Compound  Space group  Theory  Remark  Result  lab value
As2STe2  R-3m  HSE  -  electronic permittivity 25.9; refractive index 5.09; birefringence 1.883; reflectance below the gap 0.451; electronic polarisability 27.3 Å³ per formula unit  -
AgF12Ta2  P-1  HSE  -  electronic permittivity 2.36; refractive index 1.54; birefringence 0.084; reflectance below the gap 0.045; electronic polarisability 15.6 Å³ per formula unit  -
K2TiF6  P-3m1  r²SCAN  -  electronic permittivity 2.24; ionic permittivity 5.55; refractive index 1.50; birefringence 0.017; reflectance below the gap 0.040; electronic polarisability 9.06 Å³ per formula unit  refractive index 1.475 (at 589 nm)
Ba2O21Se2Ta6  C2/m  HSE  -  electronic permittivity 3.97; refractive index 1.99; birefringence 0.110; reflectance below the gap 0.110; electronic polarisability 53.4 Å³ per formula unit  -
manganoblödite (Na2Mn(SO4)2·4H2O)  -  r2SCAN+U and HSE06  -  electronic permittivity 2.25; ionic permittivity 3.82; refractive index 1.50; birefringence 0.007; reflectance below the gap 0.040; electronic polarisability 17.7 Å³ per formula unit  -
CaNa2O12P4  P4/nbm  HSE  -  electronic permittivity 2.45; refractive index 1.56; birefringence 0.043; reflectance below the gap 0.048; electronic polarisability 17.9 Å³ per formula unit  -
Cu2NaNbS4  Ama2  r²SCAN  -  electronic permittivity 4.80; refractive index 2.19; birefringence 0.305; reflectance below the gap 0.139; electronic polarisability 25.5 Å³ per formula unit; highest polar longitudinal frequency 471 cm-1  -
RbFe2Te3  Cmcm  HSE  -  electronic permittivity 8.02; refractive index 2.83; birefringence 0.606; reflectance below the gap 0.229; electronic polarisability 31.5 Å³ per formula unit  -
CaBiO2Cl  P21/m  r²SCAN  -  electronic permittivity 3.78; ionic permittivity 8.99; refractive index 1.94; birefringence 0.150; reflectance below the gap 0.103; electronic polarisability 11.4 Å³ per formula unit  -
Ba4Se3Te  Pmmm  r2SCAN and r2SCAN+rVV10  -  electronic permittivity 4.96; ionic permittivity 7.39; refractive index 2.23; birefringence 0.004; reflectance below the gap 0.145; electronic polarisability 41.2 Å³ per formula unit  -
BiO3Sc  C2/c  r²SCAN  -  electronic permittivity 5.27; ionic permittivity 30.7; refractive index 2.30; birefringence 0.107; reflectance below the gap 0.154; electronic polarisability 9.65 Å³ per formula unit  -
CaScO(AsO4)  C2/c  r²SCAN  -  electronic permittivity 3.44; ionic permittivity 11.6; refractive index 1.85; birefringence 0.129; reflectance below the gap 0.089; electronic polarisability 11.1 Å³ per formula unit  -
CrUO4  Pbcn  r2SCAN+U and HSE06  -  electronic permittivity 5.13; ionic permittivity 10.7; refractive index 2.26; birefringence 0.093; reflectance below the gap 0.150; electronic polarisability 10.2 Å³ per formula unit  -
Ag5AsO4Se  P4/nmm  HSE  -  electronic permittivity 5.67; refractive index 2.38; birefringence 0.138; reflectance below the gap 0.167; electronic polarisability 26.1 Å³ per formula unit  -
O8Pd4Sr  R-3m  HSE  -  electronic permittivity 5.59; refractive index 2.36; birefringence 0.999; reflectance below the gap 0.165; electronic polarisability 28.6 Å³ per formula unit  -
BaLa2In2O7  P42/mnm  r²SCAN  -  electronic permittivity 4.33; ionic permittivity 17.9; refractive index 2.08; birefringence 0.005; reflectance below the gap 0.123; electronic polarisability 23.1 Å³ per formula unit  -
GeO8Sn3  Immm  HSE  -  electronic permittivity 3.95; refractive index 1.99; birefringence 0.094; reflectance below the gap 0.109; electronic polarisability 16.2 Å³ per formula unit  -
cubic perovskite O3PbZr  -  r²SCAN  has imaginary modes  electronic permittivity 6.17; refractive index 2.48; birefringence 0.000; reflectance below the gap 0.182; electronic polarisability 10.9 Å³ per formula unit; highest polar longitudinal frequency 690 cm-1  O3PbZr (Pbam): electronic permittivity 4.8, refractive index 2.2 (at 589 nm, greatest principal value)
Ba2O10Ru3  C2/m  PBEsol+U  has imaginary modes  electronic permittivity 8.85; refractive index 2.97; birefringence 1.052; reflectance below the gap 0.247; electronic polarisability 36.5 Å³ per formula unit; highest polar longitudinal frequency 760 cm-1  -
F8Mg2SnZn  Cmmm  r²SCAN  -  electronic permittivity 2.53; ionic permittivity 10.6; refractive index 1.59; birefringence 0.069; reflectance below the gap 0.052; electronic polarisability 12.5 Å³ per formula unit  -
Ca2B2O5  P21/c  r²SCAN  -  electronic permittivity 2.80; ionic permittivity 4.83; refractive index 1.67; birefringence 0.096; reflectance below the gap 0.063; electronic polarisability 9.54 Å³ per formula unit  -
BiSb3Se6  P21/m  r2SCAN and r2SCAN+rVV10  -  electronic permittivity 15.7; ionic permittivity 63.2; refractive index 3.96; birefringence 0.798; reflectance below the gap 0.356; electronic polarisability 56.3 Å³ per formula unit  -
IrO6RuSr  P312  HSE  -  electronic permittivity 7.05; refractive index 2.65; birefringence 1.133; reflectance below the gap 0.205; electronic polarisability 19.9 Å³ per formula unit  -
O9S3V  Cc  r2SCAN+U and HSE06  -  electronic permittivity 5.91; ionic permittivity 6.92; refractive index 2.43; birefringence 1.714; reflectance below the gap 0.174; electronic polarisability 26.6 Å³ per formula unit  -
Fe2O7Rb8  P21/c  r2SCAN+U and HSE06  -  electronic permittivity 2.97; ionic permittivity 5.54; refractive index 1.72; birefringence 0.014; reflectance below the gap 0.070; electronic polarisability 34.7 Å³ per formula unit  -
Cu2CdSiSe2S2  Fmm2  r²SCAN  -  electronic permittivity 7.54; ionic permittivity 2.81; refractive index 2.75; birefringence 0.092; reflectance below the gap 0.217; electronic polarisability 27.1 Å³ per formula unit  -
CaHfO6Sc2  R3  HSE  -  electronic permittivity 3.82; refractive index 1.95; birefringence 0.055; reflectance below the gap 0.104; electronic polarisability 14.4 Å³ per formula unit  -
BaN2O2Si2  Cmc21  HSE  -  electronic permittivity 3.49; refractive index 1.87; birefringence 0.052; reflectance below the gap 0.092; electronic polarisability 10.1 Å³ per formula unit  -
Li12Na3O16RbSi4  I4/m  r²SCAN  -  electronic permittivity 2.55; ionic permittivity 5.36; refractive index 1.60; birefringence 0.008; reflectance below the gap 0.053; electronic polarisability 30.1 Å³ per formula unit  -
BaAl2Te2Se2  Cccm  HSE  -  electronic permittivity 5.41; refractive index 2.33; birefringence 0.269; reflectance below the gap 0.159; electronic polarisability 32.0 Å³ per formula unit  -
BiS3Sb  Pnma  HSE  -  electronic permittivity 9.87; refractive index 3.14; birefringence 0.678; reflectance below the gap 0.267; electronic polarisability 23.7 Å³ per formula unit  -
Cr2O14P4Sr  P-1  HSE  -  electronic permittivity 2.94; refractive index 1.72; birefringence 0.039; reflectance below the gap 0.069; electronic polarisability 23.5 Å³ per formula unit  -